We ran r²SCAN+rVV10 with HSE06 band edges on Cmce Bi2TeO6(111) covered by Fm-3m VH2(111) (remark: this method failed a lab check: a barrier's change between two metals on one substrate) and found that its barrier height ΦBn is 0.25 eV and its barrier height ΦBp is 2.71 eV. We ran r²SCAN with HSE06 band edges on Mg3La on 4H-SiC(000-1) (remark: this method failed its lab check) and found that its barrier height ΦBn is 1.15 eV and its barrier height ΦBp is 1.99 eV. When AlGaN2(0001) with a LaS overlayer is calculated with r²SCAN with HSE06 band edges (remark: this method failed its lab check), the barrier height ΦBn is 1.23 eV and the barrier height ΦBp is 2.96 eV. When Pd(111) on GaN(11−20) (wurtzite structure) is calculated with r²SCAN+rVV10 with HSE06 band edges, the barrier height ΦBn is 1.61 eV. Measurements on Pd on GaN find a Schottky barrier for electrons of 0.92 eV (n-type). We ran r²SCAN with HSE06 band edges on GaP(110) with a NbPt2 overlayer (remark: this method failed its lab check) and found that its barrier height ΦBn is 1.26 eV and its barrier height ΦBp is 0.97 eV. We ran r²SCAN with HSE06 band edges on YNi3 on 4H-SiC(000-1) (remark: this method failed its lab check) and found that its barrier height ΦBn is 1.10 eV and its barrier height ΦBp is 2.04 eV. We ran r²SCAN+rVV10 with HSE06 band edges on R-3m RbNdO2(10-14) covered by Pm-3m ErMg(100) (remark: this method failed a lab check: a barrier's change between two metals on one substrate; 4f levels left out) and found that its barrier height ΦBn is 0.39 eV and its barrier height ΦBp is 4.40 eV. When P4/nmm CaHCl(001) covered by P42/n Hf3Ge(100) is calculated with r²SCAN+rVV10 with HSE06 band edges (remark: this method failed a lab check: a barrier's change between two metals on one substrate), the barrier height ΦBn is 0.88 eV and the barrier height ΦBp is 4.04 eV. When interfacial sulfur impurity on silicon lattice sites, PtSi(001) on Si(001) (sheet concentration of 0.84×10¹⁴ atoms/cm²) is calculated with r2SCAN (remark: another sort of site lies lower; the Fermi level reaches a band edge; an idealized interface; this method failed its lab check), the electron Schottky barrier height is 0.44 eV and the Schottky barrier height for holes is 0.34 eV. We ran r²SCAN+rVV10 with HSE06 band edges on monolayer MoSSe (S side down) on As(0001) (remark: this method failed a lab check: a barrier's change between two contacts, against spectra) and found that its barrier height ΦBn is 0.201 eV and its barrier height ΦBp is 1.747 eV. We ran r²SCAN+rVV10 with HSE06 band edges on single-layer SnSe supported on Td-MoTe2 (remark: this method failed a lab check: a barrier's change between two contacts, against spectra) and found that its barrier height ΦBn is 1.361 eV and its barrier height ΦBp is 0.184 eV. When a Mo(110)/LiF(110) stack is calculated with r²SCAN+rVV10 with HSE06 band edges, the barrier height ΦBn is 5.15 eV. We ran r²SCAN with HSE06 band edges on Si(111) with a Rh2Si overlayer, with N segregated at the interface (remark: this method failed its lab check) and found that its barrier height ΦBn is 0.74 eV and its barrier height ΦBp is 0.38 eV. We ran r²SCAN+rVV10 with HSE06 band edges on R-3c AlF3(01-12) covered by Fm-3m Co(100) (remark: this method failed a lab check: a barrier's change between two metals on one substrate) and found that its barrier height ΦBn is 1.99 eV and its barrier height ΦBp is 8.76 eV. We ran r²SCAN+rVV10 with HSE06 band edges on Pnnm FeAs2(101) covered by Im-3m Cr(100) (remark: this method failed a lab check: a barrier's change between two metals on one substrate) and found that its barrier height ΦBn is 0.77 eV and its barrier height ΦBp is 0.55 eV. We ran r²SCAN+rVV10 with HSE06 band edges on I-42d AgInSe2(101) covered by C2/c Pd5B2(100) (remark: this method failed a lab check: a barrier's change between two metals on one substrate) and found that its barrier height ΦBn is 0.28 eV and its barrier height ΦBp is 0.61 eV.